Computed values

Formula & Functional & Remark & Result \\
\hline
interface of ZnCdSe (37.5% Zn) with Cd$_{0.25}$Mg$_{0.75}$S$_{0.375}$Se$_{0.625}$ on InP(001) & HSE06 + spin-orbit coupling & - & electron barrier from the first layer into the second 0.671 eV; hole barrier from the first layer into the second 0.772 eV; calculated first layer's gap 1.62 eV; calculated second layer's gap 3.06 eV \\
interface of InAlAs (56.25% In) with In$_{0.8125}$Ga$_{0.1875}$As$_{0.4375}$Sb$_{0.5625}$ on InAs(001) & HSE06 + spin-orbit coupling & - & electron barrier from the first layer into the second -0.198 eV; hole barrier from the first layer into the second -0.628 eV; calculated first layer's gap 0.936 eV; calculated second layer's gap 0.109 eV \\
interface of ZnSeTe (31.25% Te) with InGaP (50% In) on In$_{0.625}$Ga$_{0.375}$P(110) & HSE06 + spin-orbit coupling & this method failed a lab check: barrier for electrons & electron barrier from the first layer into the second -0.118 eV \\
AlAs0.8125P0.1875/Al0.3125Ga0.6875As on GaAs(001) & HSE06 + spin-orbit coupling & - & electron barrier from the first layer into the second 0.232 eV; hole barrier from the first layer into the second -0.474 eV; calculated first layer's gap 1.96 eV; calculated second layer's gap 1.72 eV \\
interface of GaAsSb (68.75% Sb) with AlAsSb (75% Sb) on Al$_{0.5625}$Ga$_{0.4375}$Sb(001) & HSE06 + spin-orbit coupling & - & electron barrier from the first layer into the second 0.624 eV; hole barrier from the first layer into the second 0.487 eV; calculated first layer's gap 0.227 eV; calculated second layer's gap 1.34 eV \\
interface of MgSe with CdMgS (56.25% Cd) on InP(001) & HSE06 + spin-orbit coupling & - & electron barrier from the first layer into the second -0.704 eV; hole barrier from the first layer into the second 0.0676 eV; calculated first layer's gap 3.52 eV; calculated second layer's gap 2.89 eV \\
interface of In$_{0.3125}$Ga$_{0.6875}$As$_{0.25}$Sb$_{0.75}$ with Al$_{0.0625}$Ga$_{0.9375}$As$_{0.0625}$Sb$_{0.9375}$ on GaSb(001) & HSE06 + spin-orbit coupling & - & electron barrier from the first layer into the second 0.279 eV; hole barrier from the first layer into the second -0.0291 eV; calculated first layer's gap 0.313 eV; calculated second layer's gap 0.563 eV \\
interface of AlN with InAlN (6.25% In) on Al$_{0.5}$Ga$_{0.5}$N(0001) & HSE06 + spin-orbit coupling & - & electron barrier from the first layer into the second -0.438 eV; calculated first layer's gap 5.36 eV; calculated second layer's gap 4.93 eV \\
ZnSe0.3125Te0.6875/Zn0.1875Cd0.125Mg0.6875Se on InP(001) & HSE06 + spin-orbit coupling & - & electron barrier from the first layer into the second -0.278 eV; hole barrier from the first layer into the second 1.33 eV; calculated first layer's gap 1.85 eV; calculated second layer's gap 2.90 eV \\
interface of Ca$_{0.5}$Pb$_{0.5}$Zr$_{0.5}$Sn$_{0.5}$O$_{3}$ with SrHfO$_{3}$ on SrHfO$_{3}$(001) & a dielectric-dependent hybrid + spin-orbit coupling & this method failed a lab check: barrier for electrons & electron barrier from the first layer into the second 0.751 eV \\
interface of SiGe (90.625% Ge) with Ge on Si(001) & HSE06 + spin-orbit coupling & - & electron barrier from the first layer into the second 0.0521 eV; hole barrier from the first layer into the second -0.110 eV; calculated first layer's gap 0.513 eV; calculated second layer's gap 0.455 eV \\
interface of Sr$_{0.5}$Ca$_{0.5}$HfO$_{3}$ with SrTiO$_{3}$ on CaZrO$_{3}$(001) & a dielectric-dependent hybrid + spin-orbit coupling & this method failed a lab check: barrier for electrons & electron barrier from the first layer into the second -2.37 eV \\
interface of KTa$_{0.75}$Nb$_{0.25}$O$_{3}$ with AgNbO$_{3}$ on AgNbO$_{3}$(001) & a dielectric-dependent hybrid + spin-orbit coupling & this method failed a lab check: barrier for electrons & electron barrier from the first layer into the second -0.344 eV \\
interface of β-Ga$_{2}$O$_{3}$ with β-(Al$_{0.375}$Ga$_{0.625}$)$_{2}$O$_{3}$ on β-Ga$_{2}$O$_{3}$(001) & a dielectric-dependent hybrid + spin-orbit coupling & - & electron barrier from the first layer into the second 0.633 eV; calculated first layer's gap 5.04 eV; calculated second layer's gap 5.71 eV \\
In0.1875Al0.8125P/In0.0625Al0.25Ga0.6875P on AlP0.75Sb0.25(110) & HSE06 + spin-orbit coupling & - & electron barrier from the first layer into the second 0.182 eV; hole barrier from the first layer into the second -0.367 eV; calculated first layer's gap 2.16 eV; calculated second layer's gap 1.97 eV \\
interface of HgZnS (56.25% Hg) with CdMgS (25% Cd) on GaAs(001) & HSE06 + spin-orbit coupling & - & electron barrier from the first layer into the second 1.31 eV; hole barrier from the first layer into the second 0.995 eV; calculated first layer's gap 1.40 eV; calculated second layer's gap 3.71 eV \\
interface of SiGe (75% Ge) with SiGe (28.125% Ge) on Si$_{0.25}$Ge$_{0.75}$(110) & HSE06 + spin-orbit coupling & - & electron barrier from the first layer into the second -0.304 eV; hole barrier from the first layer into the second 0.284 eV; calculated first layer's gap 0.943 eV; calculated second layer's gap 0.923 eV \\
interface of CdSTe (62.5% Te) with Hg$_{0.0625}$Cd$_{0.9375}$Se$_{0.4375}$Te$_{0.5625}$ on Cd$_{0.9375}$Mg$_{0.0625}$Te(001) & HSE06 + spin-orbit coupling & - & electron barrier from the first layer into the second -0.140 eV; hole barrier from the first layer into the second -0.0139 eV; calculated first layer's gap 1.10 eV; calculated second layer's gap 0.943 eV \\
interface of InAlN (12.5% In) with AlGaN (25% Al) on GaN(0001) & HSE06 + spin-orbit coupling & - & electron barrier from the first layer into the second -0.354 eV; calculated first layer's gap 4.34 eV; calculated second layer's gap 3.68 eV \\
interface of InP with MgS$_{0.5}$Se$_{0.1875}$Te$_{0.3125}$ on InP(110) & HSE06 + spin-orbit coupling & this method failed a lab check: barrier for electrons & electron barrier from the first layer into the second 0.855 eV \\
interface of InAlN (18.75% In) with AlGaN (12.5% Al) on ZnO(0001) & HSE06 + spin-orbit coupling & - & electron barrier from the first layer into the second -0.234 eV; calculated second layer's gap 3.25 eV \\
interface of AlAsSb (87.5% Sb) with InAsSb (18.75% Sb) on InAs(001) & HSE06 + spin-orbit coupling & - & electron barrier from the first layer into the second -1.30 eV; hole barrier from the first layer into the second -0.0848 eV; calculated first layer's gap 1.50 eV; calculated second layer's gap 0.112 eV \\
In0.9375Ga0.0625As/GaAs0.0625Sb0.9375 on In0.9375Ga0.0625As(110) & HSE06 + spin-orbit coupling & - & electron barrier from the first layer into the second 0.870 eV; hole barrier from the first layer into the second -0.605 eV; calculated first layer's gap 0.316 eV; calculated second layer's gap 0.582 eV \\
interface of Si$_{0.46875}$Ge$_{0.40625}$Sn$_{0.125}$ with Ge on Ge(110) & HSE06 + spin-orbit coupling & - & electron barrier from the first layer into the second 0.122 eV; hole barrier from the first layer into the second -0.194 eV; calculated first layer's gap 0.789 eV; calculated second layer's gap 0.716 eV \\